Task: estimate the r²SCAN+rVV10 result for a surface Zr atom (bonded to 6 O, and to N of the adsorbate; 1.5 Å below the adsorbate-free surface's top heavy atom) beside intact adsorbed SiH2(NEt2)2 on hydroxylated monoclinic ZrO2(-111), with 4.5 bridging OH per nm² (coverage 0.75 per nm²) (remark: a bond of the surface opens).
Answer: length of the shortest zirconium–oxygen bond 2.01 Å, distance from Zr to its farthest bonded O neighbor 2.44 Å and length of the Zr-N bond to the adsorbed species 2.58 Å